Calculated properties

With RPBE on rescaled r2SCAN geometries, we obtain for the F interstitial (F_i) in hafnium [P63/mmc] (in 1 bar HF + 1 bar H2, provided no compound precipitates) (remark: not checked against measurements) a log₁₀ solubility of F (F/host atomic ratio) at 800 °C of -2.6.
Calculations on the F interstitial (F_i) in ruthenium(IV) oxide [P42/mnm] (p(F2) = 1 bar, compound formation neglected) with PBEsol on rescaled r2SCAN geometries (remark: not checked against measurements; run without spin, though r2SCAN would give the crystal moments) yield a log₁₀ solubility of F (F/host atomic ratio) at 100 °C of -27.7, a log₁₀ solubility of F (F/host atomic ratio) at 400 °C of -17.1 and a log₁₀ solubility of F (F/host atomic ratio) at 800 °C of -12.0.
Calculations on the F interstitial (F_i) in tantalum diboride [P6/mmm] (in 1 bar HF + 1 bar H2, provided no compound precipitates) with r2SCAN+rVV10 on rescaled r2SCAN geometries (remark: not checked against measurements; the real crystal is probably full of vacancies, unlike this ideal one) yield a log₁₀ solubility of F (F/host atomic ratio) at 100 °C of -85.4, a log₁₀ solubility of F (F/host atomic ratio) at 400 °C of -49.5 and a log₁₀ solubility of F (F/host atomic ratio) at 800 °C of -32.8.
Calculations on the F interstitial (F_i) in niobium diboride [P6/mmm] (p(F2) = 1 bar, compound formation neglected) with PBEsol on rescaled r2SCAN geometries (remark: not checked against measurements; the real crystal is probably full of vacancies, unlike this ideal one) yield a log₁₀ solubility of F (F/host atomic ratio) at 100 °C of -53.0, a log₁₀ solubility of F (F/host atomic ratio) at 400 °C of -31.4 and a log₁₀ solubility of F (F/host atomic ratio) at 800 °C of -21.3.
Calculations on the F interstitial (F_i) in diniobium nitride [P-31m] (in 1 bar HF + 1 bar H2, provided no compound precipitates) with r2SCAN+rVV10 on rescaled r2SCAN geometries (remark: not checked against measurements) yield a log₁₀ solubility of F (F/host atomic ratio) at 100 °C of -29.9, a log₁₀ solubility of F (F/host atomic ratio) at 400 °C of -18.9 and a log₁₀ solubility of F (F/host atomic ratio) at 800 °C of -13.6.
Calculations on the F interstitial (F_i) in Ta5N6 [P63/mcm] (p(F2) = 1 bar, compound formation neglected) with r2SCAN+rVV10 on rescaled r2SCAN geometries (remark: not checked against measurements; the real crystal is probably full of vacancies, unlike this ideal one) yield a log₁₀ solubility of F (F/host atomic ratio) at 800 °C of -2.8.